Simulation summary

compound; symmetry; case; functional; remark; electron effective mass m* [m₀]
K3Mg2CdF9; P-3m1; -; DFT-PBEsol; -; 0.58
HfGeSi₄N₈; I-4; -; DFT-PBEsol; -; 0.52
CaMgCr₄O₈; F-43m; -; DFT-r2SCAN; not the ground state; 1.03
BaPbSn2O6; I-42m; -; DFT-PBE; -; 0.48
Al2Ga2SbAs3; Cmm2; -; DFT-PBEsol; -; 0.06
2H-molybdenum(IV) telluride; P6₃/mmc; two-dimensional (2D) nanosheet, 1L; LDA (VWN); -; 0.57
Sn₃S₂Se₄; C2/m; two-dimensional (2D) nanosheet, 1L; PBE+D3(BJ); doubtful; 0.34
Al4TeSSe2; P3m1; -; DFT (LDA); -; 0.44
GeSb₂Se₂Te₂; R3m; -; rev-vdW-DF2; doubtful: the gap is so narrow that the bands may be inverted; 0.12
tetragonal strontium hafnium oxide; -; -; DFT-r2SCAN; -; 0.61
ordered InSe₀.₅S₀.₅; P3m1; two-dimensional (2D) nanosheet, 2 ML; GLLB-SC; -; 0.21
WS₂ (tungsten(IV) sulfide); P6₃/mmc; -; DFT (LDA); -; 0.48
Al₄In₂P₂As₃Sb; Cm; -; DFT-PBE; -; 0.11
HfZrVTiO8; Pm; -; DFT-PBE; doubtful: the gap is so narrow that the bands may be inverted; 1.37
Pb₄SeSTe₂; P2/m; -; DFT-PBEsol; -; 0.12
As2S3; P-1; -; DFT (LDA); -; 0.60
ordered In₀.₅Ga₀.₅Se; P-3m1; two-dimensional (2D) nanosheet, 4 ML; PBEsol+D3(BJ); -; 0.13
LiY3S3Se2; P-62m; -; DFT (LDA); -; 0.52
Mg₃ZnCdO₅; P2/m; -; DFT-PBE; -; 0.26
BaCa2F6; Immm; -; DFT-PBE; -; 0.53
Cu₂AlInW₄O₁₆; C2; -; DFT-PBE; -; 1.71
MgCdIn₄O₈; F-43m; -; DFT-PBE; -; 0.20
MgCd2Cl6; P-31m; sheet, 1 layer; WC+SOC; -; 0.48
In₂Al₅AsSb₆; Cm; -; DFT-PBEsol; -; 0.07
GaAl3Sb3As; Pm; -; DFT-r2SCAN; -; 0.19
Cd₃Zn₃Se₃Te₂S; Cm; -; revPBE; -; 0.08
PtSTe; -; two-dimensional (2D) nanosheet; DFT-r2SCAN; doubtful; 1.00
Al₂GaNb₃N₈; Pm; -; DFT-PBE; -; 1.06
Pd₃P₂S₈ (palladium thiophosphate); P-3m1; two-dimensional (2D) nanosheet, 3 ML; DFT (LDA); -; 1.63
HfZrTiSiO8; P2; -; DFT-PBE; -; 1.00
MgZnAl₄O₈; F-43m; -; mBJ; -; 0.43
ordered InBr₀.₅I₀.₅; Amm2; -; rev-vdW-DF2; -; 0.22